First-principles data

Formula, Space group, Case, Functional, Elastic strain energy [meV per atom], Mean biaxial stress (tension positive) [GPa]
Li2InAlSeS3, P1, +0.8% biaxial strain in the (001) plane, PBEsol, 0.317, 0.288